ωB97M-V//ωB97X-D3(BJ) gives the gas-phase dissociative electron attachment e⁻ + InEt2Cl → InEt2⁻ + Cl (remark: not checked against measurements) a thermochemical threshold energy at 0 K of 3.11 eV.